Simulation summary

[r²SCAN] amorphous InGaZnO4 generated with a cooling rate of 270 K/ps, Zn atom (bonded to 4 O; 3.80 Å from the defect) at interstitial H (charge -1; as H on metal; nearest metals In at 1.8 Å, Zn at 2.1 Å, In at 2.8 Å, Ga at 3.1 Å and Zn at 3.3 Å) (remark: such values missed their lab check; a learned potential made the glass; usually not the lowest form at this charge; includes a lasting rearrangement of the glass): ⁶⁷Zn NMR quadrupolar coupling parameter C_Q = -26.9 MHz, EFG asymmetry parameter η = 0.62
[LAK on r²SCAN geometries] amorphous In-Ga-Zn oxide (In:Ga:Zn = 1:1:4), Zn atom (bonded to 4 O; 3.24 Å from the defect) at an O vacancy (charge 0; the missing O was bonded to 1 In, 1 Ga and 1 Zn; nearest metals In at 1.9 Å, Zn at 2.0 Å, Ga at 2.0 Å, Zn at 3.2 Å and Zn at 3.3 Å) (remark: such values missed their lab check; a learned potential made the glass; it may ionize in a larger cell): ⁶⁷Zn NMR quadrupolar coupling parameter C_Q = 8.4 MHz
[r²SCAN with semicore states] amorphous Ga-Zn oxide (Ga:Zn = 1:1), Zn atom (bonded to 4 O at 1.93 to 2.02 Å), defect-free, quenched sample 1 (remark: such values missed their lab check; a learned potential made the glass): ⁶⁷Zn NMR quadrupolar coupling parameter C_Q = 15.6 MHz
[LAK on r²SCAN geometries] amorphous oxide of In and Zn in the atomic ratio 1:3, Zn atom (bonded to 3 O; to 4 O without the defect; 1.81 Å from the defect) at an O vacancy (charge 0; the missing O was bonded to 1 In and 3 Zn; nearest metals Zn at 1.6 Å, Zn at 1.8 Å, In at 1.9 Å, Zn at 3.1 Å and Zn at 3.2 Å) (remark: such values missed their lab check; a learned potential made the glass; it may ionize in a larger cell): ⁶⁷Zn NMR quadrupolar coupling parameter C_Q = -18.2 MHz